DFT results

FeAl2B6 [R-3m, no. 166] was studied in PBE, where its bulk modulus B_0 equals 206 GPa.